DFT results

| Crystal | Space group | System | Functional | Ionization potential [eV] | measured |
|---|---|---|---|---|---|
| bismuth oxyselenide (Bi2O2Se) | I4/mmm | (101)-oriented surface, 7.4 Å film | PBEsol | 4.8 | Bi2O2Se (I4/mmm): ionisation energy = 5.1 eV (n-type, valence band level) |